Simulation summary

According to a mean-field microkinetic model on optB88-vdW//rev-vdW-DF2 (worse than guessing on published processes), the TaSi2 film grown by thermal ALD from sequential TaBr5 and SiH3N(CH3)2 exposures, in that order, on Si-terminated TaSi2(10-12) (doses: 10 Pa for 2 s then 100 Pa for 10 s, with 5 s purges) (remark: this model missed its lab check; some by-products' volatility is assumed; saturation is unsure, as dense layers rebuild the surface; self-limited growth, with solid C favoured) has a net Si GPC at 300 °C of 4.5 atoms/nm² and a net Ta GPC at 300 °C of 2.3 atoms/nm². According to a mean-field microkinetic model on RPBE//rev-vdW-DF2 (worse than guessing on published processes), thermally activated (plasma-free) ALD of WSi2 on tetragonal WSi2(112) with Si termination, half-cycles in the order WOF4, SiH3CH3 (doses: 10 Pa for 2 s then 100 Pa for 10 s, with 5 s purges) (remark: this model missed its lab check; some by-products' volatility is assumed; saturation is unsure, as dense layers rebuild the surface; no growth of WSi2; that may be false, as this functional puts deposition too far uphill) has a net Si GPC at 100 °C of 0.00 atoms/nm², a net W GPC at 100 °C of 0.00 atoms/nm², a net Si GPC at 200 °C of 0.00 atoms/nm² and a net W GPC at 200 °C of 0.00 atoms/nm². At the a mean-field microkinetic model on rev-vdW-DF2 (worse than guessing on published processes) level, thermal ALD of TiSi2 on Si-terminated C54-TiSi2(111) from Ti(N(CH3)2)2Cl2, then SiH2Cl2 (doses: 10 Pa for 2 s then 100 Pa for 10 s, with 5 s purges) (remark: this model missed its lab check; growth from the precursor alone may be false; the model has no sink for the precursor's carbon, so any that stays limits growth; some by-products' volatility is assumed; saturation is unsure, as dense layers rebuild the surface; no growth of TiSi2, with solid C favoured; that may be false, as this functional puts deposition too far uphill; the precursor alone deposits more if its residues can form a compound) shows a net Si GPC at 300 °C of 0.037 atoms/nm², a net Ti GPC at 300 °C of 0.019 atoms/nm², a net Si GPC at 400 °C of 0.082 atoms/nm² and a net Ti GPC at 400 °C of 0.041 atoms/nm².